DFT results

formula & symmetry & case & theory & remark & result \\
\hline
monoclinic In$_{4}$Al$_{3}$Sb$_{7}$ & Cm, #8 & neutral antimony vacancy (site 3 of 7), 42-atom host supercell, chemical potentials taken from the elemental phases & DFT (r2SCAN) & doubtful & defect formation enthalpy ΔH$_{f}$ 3.60 eV \\
cubic Y$_{2}$IrRh & Fm$\bar{3}$m, #225 & gold on the iridium site, sublattice concentration 1/8 & DFT (LDA) & doubtful: it includes the strain energy of another functional's geometry & substitution energy -0.03 eV \\
tetragonal RuAl$_{3}$ & P4$_{2}$/mnm, #136 & - & BEEF-vdW & - & calculated highest occupied to lowest unoccupied eigenvalue gap 0.160 eV \\
tetragonal Y$_{2}$ZrP$_{3}$(100) surface & I4/mmm, #139 & 9.7 Å thick layer & hybrid DFT (HSE06) & - & electron work function 3.58 eV \\